## SiHOH adsorbed on the W(110) surface
rev-vdW-DF2 results
remark: this method missed its lab check
formation energy E_f with respect to gaseous H2O, SiH4 and H2: -2.76 eV

## AuLa2 (Pnma), r2SCAN-relaxed structure, b < a < c
DFT-PBEsol results
ρ₀λ product along a (constant mean free path approximation): 18.3 ×10⁻¹⁶ Ω m²
ρλ along the b axis at constant λ: 16.4 ×10⁻¹⁶ Ω m²
product of bulk resistivity and electron mean free path for current along c, with constant mean free path: 36.2 ×10⁻¹⁶ Ω m²
constant-mean-free-path ρλ (harmonic mean over the three principal axes): 21.0 ×10⁻¹⁶ Ω m²